Computed values

* NaSbF6 (R-3), using the NaBiF6 cell parameters: GGA-PBEsol mean electron mass 0.95 m_e
* CaSr2BaTe4 (P2/m): MGGAC (remark: doubtful) mean electron mass 0.38 m_e
* Al2SrS2Se2 (Cccm): r²SCAN (remark: doubtful) mean electron mass 0.66 m_e
* B2CTe (I-42d): GLLB-SC mean electron mass 0.27 m_e
* Sr2CdSe2F2 (P-4m2): r²SCAN mean electron mass 0.30 m_e
* LiYO2 (P6_3/mmc): LDA+U mean electron mass 0.50 m_e
* ZnIn2Cl4 (C2/m): r²SCAN mean electron mass 0.66 m_e
* Li2Sc2Sr3O5Se2 (I4/mmm): r²SCAN mean electron mass 0.47 m_e
* PbSnSi2O8 (Cmm2): r²SCAN mean electron mass 0.26 m_e
* PtSn3S3Se5 (P3m1): HSE mean electron mass 0.48 m_e
* In2CaO4 (Cmcm): r²SCAN mean electron mass 0.26 m_e
* InCsTe2 (I-4m2): GGA-PBEsol mean electron mass 0.13 m_e
* GaIn3Se4 (Cmcm): HISS mean electron mass 0.40 m_e
* AgCuBaO2 (C2/c): r2SCAN+rVV10 mean electron mass 0.66 m_e
* Al4Ga3InAs8 (R3m): HISS mean electron mass 0.11 m_e
* NbLa2AsO8 (I-4m2): r2SCAN+rVV10 mean electron mass 1.21 m_e